Simulation summary

AK13 predicts that CaH<sub>3</sub>Rb (space group #221) (+1.6% biaxial strain in the (001) plane) (remark: doubtful) has a mean electron mass of 0.91 electron masses.

HSE gives O<sub>6</sub>ThTiZr (space group #8) (+1.6% uniaxial strain along [100]) a calculated smallest direct gap of 5.131 eV, a hole mass (harmonic mean over directions) of 1.436 m_e, an energy relative to the unstrained cell of 1.866 meV/atom and a uniaxial stress, positive in tension of 2.746 GPa.

PET-OMat-S (machine-learned potential) predicts that PdSc<sub>5</sub>Si<sub>4</sub> (space group #123) (remark: doubtful: the cell's symmetry or starting geometry may have kept it from a lower structure) has a lowest optical phonon at the zone centre (negative if imaginary) of 51.85 cm⁻¹.

GGA-PBEsol predicts that FeGaMn (space group #62) has a bulk modulus of 154 GPa.

GGA-PBEsol gives InP<sub>2</sub>S<sub>6</sub>Tl (space group #4) a calculated smallest direct gap of 1.853 eV.

DFT-LDA gives MgO<sub>6</sub>SnZn<sub>4</sub> (space group #143) (remark: doubtful: it includes the strain energy of another functional's geometry) an energy of formation of -1.9 eV per atom.

HSE gives AuC<sub>2</sub>Hf<sub>4</sub>Hg (space group #187) a density of states within about 0.2 eV of the Fermi level of 0.404 states/eV per atom.

HSE06+D3 gives cinnabar (HgS) (space group P3221) (+0.75% biaxial strain in the (11-20) plane) (remark: doubtful: two programs disagree under rev-vdW-DF2) a calculated band gap of 2.6 eV. In the lab, unstrained HgS (cinnabar (alpha), P3121) shows a band gap of 2.1 eV (direct).

LDA (VWN) gives In<sub>12</sub>Mn (space group #204) (at 1 GPa) a net moment of 0.3 μB per atom.

GGA-PBEsol gives Ca<sub>3</sub>Co<sub>2</sub>O<sub>6</sub> (space group #167) an energy of formation of -2.2 eV per atom.

DFT-LDA predicts that RuCo3GeSi3 (space group R3) (remark: doubtful: the smearing may have much effect on the result) has a net moment of 0.0 μB per atom.

r²SCAN gives Ca2FeNi3P4 (space group P-4m2) (remark: not the ground state) a density of states within about 0.2 eV of the Fermi level of 0.445 states/eV per atom, a spin polarisation near the Fermi level of -3.27 % and a largest spin moment on one atom of 2.239 μB.

HSE predicts that C<sub>2</sub>SiSnTi<sub>4</sub> (space group #187) (-0.5% uniaxial strain along [11-20]) has a density of states within about 0.2 eV of the Fermi level of 0.309 states/eV per atom, an energy relative to the unstrained cell of 0.336 meV/atom and a uniaxial stress, positive in tension of -1.510 GPa.

rSCAN predicts that Hf3ScBi2 (space group P-4m2) (remark: doubtful: it includes the strain energy of another functional's geometry) has an energy of formation of -0.1 eV per atom.

HSE gives Al<sub>3</sub>As<sub>4</sub>In<sub>3</sub>P<sub>2</sub> (space group #8) (at 0.5 GPa) a calculated band gap of 1.7 eV.

MACE-MPA-0 (machine-learned potential) predicts that CaFeO<sub>6</sub>Sb<sub>2</sub> (space group #146) has a volume of 14 Å³ per atom.